Formula, Symmetry, Case, Functional, Remark, Result
α-Al2O3, No. 167, "Ru_i, charge +1, spin 1/2, about Ci symmetry, nucleus: Ru with 6 O at 2.08 to 2.23 Å and 2 Al at 2.23 to 2.24 Å, part of the defect and with the most spin", DD-PBE0 on HSE06 geometries, "not checked against measurements; the sign means little, as η is near 1", e²Qq/h for ¹⁰¹Ru -120 MHz
CuAl, No. 12, "V_Cu-N_i complex, vacant Cu 4i site, closest neighbor Al (2.49 Å), cell angle β = 125°", r²SCAN + defect scattering theory, not checked against measurements, "average residual resistivity per at.% over crystal directions, dilute limit 22.8 μΩ cm per at.%; dilute-limit defect resistivity per at.% for current along a 27.1 μΩ cm per at.%; specific residual resistivity along the b axis (dilute limit) 19.8 μΩ cm per at.%; specific residual resistivity along the c axis (dilute limit) 20.0 μΩ cm per at.%"
reaction MoO2(acac)2* → MoO2(acac)* + acac* on Mo(110) precovered with 9.1 NH per nm², -, "1.75 nm² cell, acac: acetylacetonate", rev-vdW-DF2, "this method missed its lab check on clean surfaces' barriers; the layer has a lower arrangement that the search missed; the barrier may be too high, as the path starts above the reactants' lowest state; the layer rearranges into a higher form than its reference, and a lower one may exist; any barrier to entering the layer is left out; only an estimate, as no saddle converged", E_TS relative to the gas-phase reactant -2.44 eV
α-cristobalite SiO2(101) slab bearing 4.9 single silanols (≡Si-OH) per square nanometer of surface, -, "band of the rock of CH3 bonded to N (mixed with the antisymmetric N-C stretch of CH3 bonded to N; torsion of OH bonded to Si; the 2nd highest in wavenumber of 3 such; 9 modes per cell) at the reacting site after the step Hf-O-H* + Hf(NMe2)4 → Hf-O-Hf(NMe2)3* + HNMe2 (earlier: HfCl4 binds at O-H and loses Cl as HCl, then H2O replaces the grafted group's Cl with OH, releasing HCl (three times)), simulation cell of 1.6 nm²", rev-vdW-DF2, not checked against measurements; the product may have lower forms, IR intensity per cell with the field normal to the surface 25 km/mol